crystal, space group, functional, enthalpy of formation [eV/atom]
Be3ZnTe4, I-42m, r2SCAN+rVV10, -0.47
BeZn2O3, Imm2, r2SCAN+rVV10, -2.06
AcSiSe3, P21/c, r2SCAN, -1.51
Sc2HfN, P63/mmc, r2SCAN, -1.01
Ag3Se4Cl, R3m, r2SCAN, -0.17
Hf4CO, P21/c, r2SCAN, -1.32
Ga3AgAs2Se2, P-4m2, r2SCAN+rVV10, -0.46
Co21Mn2B6, Fm-3m, r2SCAN, -0.11
dipotassium trimolybdate (K2Mo3O10), C2/c, r2SCANh, -2.17
BiSn2Ba, Cm, r2SCAN, -0.50
Na4Fe(P3O9)2·4H2O, P-1, r2SCAN+U, -2.04
Al2Ca3Si2, Immm, r2SCAN, -0.50